DFT results

Q: What does r²SCAN give for Sc<sub>3</sub>Co<sub>7</sub>Ga<sub>2</sub> (space group R-3m)?
A: The mean Bader atomic volume of scandium is 10.9 Å^3, the mean Bader atomic volume of cobalt is 14.8 Å^3 and the mean Bader atomic volume of gallium is 14.5 Å^3.